r²SCAN predicts that Pd on Hf's site at the coherent twin boundary through the cations on (111) in HfN [Fm-3m] has a Bader charge of Pd (on the site nearest the fault plane) of -0.04 e, a distance from Pd to its nearest atom (on the site nearest the fault plane) of 2.237 Å, a Bader charge of Pd (far from the fault) of 0.02 e, a distance from Pd to its nearest atom (far from the fault) of 2.138 Å and a relaxation volume (far from the fault) of 3.8 Å³.

r²SCAN gives an extra Pd atom in amorphous Ru50Zr50 (relaxed from the largest voids, mean over sites) (remark: a learned potential made the glass) a Bader charge of Pd (at rest) of -1.21 e, a Bader volume of Pd (at rest) of 21.1 Å³, a magnetic moment of Pd (at rest) of 0 μB and a distance from Pd to its nearest atom (at rest) of 2.64 Å.

r²SCAN on r²SCAN+rVV10 geometries predicts that a surface Pd atom (bonded to 9 Pd, and to 2 C of the adsorbate; 0.4 Å above the adsorbate-free surface's top heavy atom) beside reacted Mo(CO)6 (split into C5MoO5 (on Pd) and CO (on Pd)) on bare Pd(111) slab (coverage 0.95 per nm²) (remark: other products may be lower) has a Bader charge of Pd (ground state) of 0.10 e and a Bader charge of Pd (with the core hole, counting its charge) of 0.29 e.

r²SCAN gives Pd_W in a-Ta40W35Si25 (mean over sites) (remark: a learned potential made the glass) a Bader charge of Pd of -1.05 e, a Bader volume of Pd of 17.6 Å³, a magnetic moment of Pd of 0 μB and a distance from Pd to its nearest atom of 2.41 Å.

r²SCAN predicts that Pd replacing Ta in TaN (tantalum nitride) [P-62m] (the lowest of the inequivalent sites) has a Bader charge of Pd of -0.08 e, a magnetic moment of Pd of 0 μB, a relaxation volume of 1.5 Å³ and a shortest Pd-N distance of 2.01 Å.

r²SCAN gives Pd_W in a-Ni55W45 (mean over sites) (remark: a learned potential made the glass) a Bader charge of Pd of -0.63 e, a Bader volume of Pd of 16.1 Å³, a magnetic moment of Pd of 0 μB and a distance from Pd to its nearest atom of 2.55 Å.

r²SCAN gives Pd replacing Mo in Mo2N (dimolybdenum nitride) [I41/amd] a Bader charge of Pd of -0.26 e, a magnetic moment of Pd of 0 μB, a relaxation volume of 3.1 Å³, a shortest Pd-N distance of 2.28 Å and a shortest Pd-Mo distance of 2.68 Å.

r²SCAN predicts that vacancy-mediated Pd diffusion in NbN (niobium nitride) [P-6m2] (on Nb's site, paired with a vacancy of Nb) has a Bader charge of Pd (at the transition state) of 0.08 e, a magnetic moment of Pd (at the transition state) of 0 μB, a relaxation volume (at the transition state) of -1.1 Å³, a shortest Pd-N distance (at the transition state) of 2.35 Å and a shortest Pd-Nb distance (at the transition state) of 2.83 Å.